Computed values

| Formula | Case | Theory | Remark | Ionization potential (IP) [eV] |
|---|---|---|---|---|
| MoSeTe | sheet, two layers, parallel, Te over a hollow | rev-vdW-DF2 | doubtful | 5.8 |
| ZrS2 | sheet, two layers, turned 180°, S over Zr | rev-vdW-DF2 | doubtful | 6.6 |
| tin sulfide (SnS2) | atomically thin sheet, two layers, parallel, S over Sn | HSEsol | - | 7.4 |
| platinum selenide (PtSe2) | atomically thin sheet, two layers, parallel, Se over Pt | PBE+rVV10L | - | 5.2 |
| SbGaSe2S | sheet, two layers, parallel, Se over S | r²SCAN+rVV10 | doubtful | 5.4 |
| WSeTe | atomically thin sheet | HSE06@PBE | doubtful | 4.8 |
| indium sulfide (InS) | atomically thin sheet, two layers, parallel, S over S | r²SCAN+rVV10 | - | 6.5 |
| Bi2S3 | sheet, two layers, parallel, S over S | HSE06@PBE | - | 6.7 |